monoclinic InRhVO₆ (Pc) by r2SCAN meta-GGA (remark: the magnetic order is undecided) -> magnetic moment 0.11 Bohr magnetons per atom